Calculated properties

Q: What does r2SCAN with HSE06 band edges give for Sc3CoC4 on AlGaN2(10-10) (remark: this method failed its lab check)?
A: The n-SBH is 1.97 eV and the p-SBH is 2.22 eV.

Task: estimate the r2SCAN with HSE06 band edges result for Ag3Sb deposited on 4H-SiC(000-1) (remark: this method failed its lab check).
Answer: n-SBH 2.84 eV and p-SBH 0.30 eV